Task: estimate the HISS result for Pd$_7$Pt$_2$ (P-62m, #189).
Answer: calculated band gap E$_g$ 0.00 eV

Q: What does r2SCAN meta-GGA give for the (010) face of Ag$_2$CrF$_8$Ga (Cmmm, #65) (11.4 Å film)?
A: The ionization potential is 6.76 eV.

Task: estimate the TPSS result for PbGeAs4Te8 (Cm) (remark: doubtful: the gap is so narrow that the bands may be crossed or inverted).
Answer: calculated band gap E$_g$ 0.03 eV

Q: What does r2SCAN meta-GGA give for the (311) face of gamma′-Co$_3$Ti (6.4 Å film) (remark: doubtful)?
A: The γ$_{surf}$ is 2.58 J/m².

Task: estimate the DFT (PBEsol) result for a neutral Al vacancy defect in Ag$_2$AlSc$_4$Zn (R-3m, #166) (32-atom cell).
Answer: DOS near E$_F$ (about ±0.4 eV) 1.015 states/eV per atom

Q: What does r2SCAN meta-GGA give for Se incorporated on the P sublattice (next to 4 Ga) in Al$_2$As$_3$Ga$_4$P$_3$ (P-4m2, #115) (16.7% Se)?
A: The unit cell dimension a is 3.970 angstrom, the lattice parameter c is 16.69 angstrom, the average nearest-neighbor distance at the 4-coordinate dopant site is 2.538 angstrom and the relative change in mean atomic volume is 1.742 %.

Q: What does DFT (PBEsol) give for a neutral Au antisite on the Cu site (next to 1 Au, 1 In and 6 Sn) in Au$_2$Cu$_3$InSn$_6$ (R-3, #148) (24-atom cell, from the pure elements)?
A: The formation energy E$_f$ is -0.24 eV.

Task: estimate the HISS result for the (10-10) face of Al$_3$La$_3$Si$_2$Zn (P-62m, #189) (12.5 Å film) (remark: doubtful: it includes the strain energy of another functional's geometry).
Answer: γ$_{surf}$ 1.04 J/m²

Task: estimate the r2SCAN meta-GGA result for Mo substituting for V in V6WSi (Pm-3) (1 in 24).
Answer: unit cell dimension a 4.768 angstrom, average nearest-neighbor distance at the 14-coordinate dopant site 2.786 angstrom and relative change in mean atomic volume 0.603 %

Task: estimate the vdW-DF result for a neutral H interstitial in Cd2SeTe (P3m1) (36-atom cell, from the pure elements) (remark: doubtful: it includes the strain energy of another functional's geometry).
Answer: formation energy E$_f$ 2.15 eV

Task: estimate the HSE06+D3(BJ) result for N incorporated on the S sublattice (site 3 of 4) in S$_8$Sn$_3$Ti (P-3m1, #164) (1 in 24) (remark: doubtful: it includes the strain energy of another functional's geometry).
Answer: substitution energy E$_{sub}$ 3.04 eV

Task: estimate the r²SCAN-L result for Al$_4$Ir$_2$LaPd (R-3m, #166) (remark: doubtful: it includes the strain energy of another functional's geometry).
Answer: E$_{form}$ -0.84 eV per atom

Q: What does DFT (PBEsol) give for YTaN2O (Pnma)?
A: The mean atomic volume is 12.1 Å3/atom.

Q: What does HSE12 give for the (010) face of pyrite-type palladium diselenide (9.0 Å film) (remark: doubtful: it includes the strain energy of another functional's geometry)?
A: The γ$_{surf}$ is -0.09 J/m².

Q: What does WC give for Al$_2$BaS$_2$Se$_2$ (Cccm, #66)?
A: The harmonic average of the effective mass of holes over crystal directions is 0.634 mₑ.

Task: estimate the HSE06+D3(BJ) result for I incorporated on the Te sublattice in tetradymite (Bi$_2$STe$_2$) (R-3m, #166) (1 in 14).
Answer: substitution energy E$_{sub}$ 0.03 eV

Q: What does r2SCAN meta-GGA give for vanadium incorporated on the Si sublattice (site 5 of 5) in triclinic CaO$_5$Si$_2$ (1 in 8)?
A: The substitution energy E$_{sub}$ is 1.95 eV.

Task: estimate the DFT-LDA result for the (101) surface of Ta2Al (I4/mcm) (17.8 Å film) (remark: doubtful: it includes the strain energy of another functional's geometry).
Answer: γ$_{surf}$ 2.60 J/m²

Task: estimate the vdW-DF2 result for a neutral Sn antisite on the In site in In$_2$MnO$_6$Sn (R-3, #148) (30-atom cell, from the pure elements) (remark: not the ground state; doubtful: it includes the strain energy of another functional's geometry).
Answer: formation energy E$_f$ 1.17 eV

Task: estimate the r2SCAN meta-GGA result for As incorporated on the O sublattice (site 4 of 4) in InLa$_3$O$_6$ (Cmc2$_1$, #36) (1 in 24).
Answer: total magnetic moment per cell 1 μ_B and largest single-site spin moment (m$_{max}$) 0.456 μ_B

Q: What does r²SCAN+D3(BJ) give for the neutral N self-interstitial in In$_6$NP$_5$ (Pmm2, #25) (24-atom cell)?
A: The total magnetic moment per cell is 1 μ_B and the largest single-site spin moment (m$_{max}$) is 0.233 μ_B.

Task: estimate the r2SCAN meta-GGA result for Ag substituting for Si in FeSi2 (P4/mmm) (1 in 16).
Answer: substitution energy E$_{sub}$ 1.65 eV

Q: What does DFT-LDA give for a neutral Se-on-S antisite in NbMoSSe3 (Pmm2) (24-atom cell)?
A: The DOS near E$_F$ (about ±0.4 eV) is 0.520 states/eV per atom.

Q: What does MACE-MPA-0 (machine-learned potential) give for the (100) surface of Ni3Si (I4/mmm) (8.7 Å film)?
A: The γ$_{surf}$ is 2.52 J/m².

Task: estimate the r2SCAN meta-GGA result for a neutral Rb vacancy in Rb2TiBr6 (Fm-3m) (36-atom cell).
Answer: calculated widest band gap in the vicinity of the Fermi level 1.740 eV and calculated energy separation between the highest filled and lowest empty states 0.000 eV

Q: What does r2SCAN meta-GGA give for Co incorporated on the Pd sublattice in PdZn$_7$ (Fm-3m, #225) (1 in 4) (remark: doubtful)?
A: The substitution energy E$_{sub}$ is 1.31 eV.

Task: estimate the r2SCAN meta-GGA result for the (100) face of FeOPdTe (P4/nmm, #129) (5.8 Å film).
Answer: DOS near E$_F$ (about ±0.2 eV) 0.518 states/eV per atom, spin polarisation near the Fermi level -9.30 % and largest single-site spin moment (m$_{max}$) 3.492 μ_B

Task: estimate the HSE06 hybrid DFT result for Sb incorporated on the Se sublattice (next to 1 La, 3 Na and 2 Y) in LaNa$_2$Se$_4$Y (P2/m, #10) (1 in 16).
Answer: calculated widest band gap in the vicinity of the Fermi level 1.013 eV, calculated energy separation between the highest filled and lowest empty states 0.595 eV, total magnetic moment per cell 1 μ_B and largest single-site spin moment (m$_{max}$) 0.488 μ_B

Q: What does r²SCAN+rVV10 give for Nb substituting for In in Bi2Te3-type In2Te3 (R-3m) (1 in 14)?
A: The unit cell dimension a is 4.250 angstrom, the lattice parameter c is 30.02 angstrom, the average nearest-neighbor distance at the 6-coordinate dopant site is 2.841 angstrom and the relative change in mean atomic volume is 1.552 %.

Task: estimate the DFT (PBEsol) result for the (100) face of Ge$_2$PbSr$_2$ (Cmmm, #65) (8.1 Å film).
Answer: DOS near E$_F$ (about ±0.2 eV) 0.728 states/eV per atom

Q: What does DFT (PBEsol) give for neutral interstitial Cu in ordered Sn$_{0.125}$Si$_{0.875}$ (P2$_1$/m, #11) (32-atom cell)?
A: The DOS near E$_F$ (about ±0.4 eV) is 0.163 states/eV per atom.

Q: What does DFT (PBEsol) give for the (010) surface of Cs2Al2P2S (C2/m) (9.9 Å film)?
A: The calculated band gap E$_g$ is 1.65 eV.